Compound	Symmetry	Functional	Hole mass (along b) [m_e]
C28H24N2O4S2	P-1	r²SCAN+rVV10	1.1